B2 YZn (Pm-3m), (110) surface, ending in YZn over YZn by r2SCAN meta-GGA → E_surf 1.17 J/m2